Calculated properties

## orthorhombic Al2Mo (001) in Cmcm, orthorhombic, 11.0 Å thick
PET-MAD-S 1.6 (machine-learned potential) results
surface formation energy: 2.3 J/m²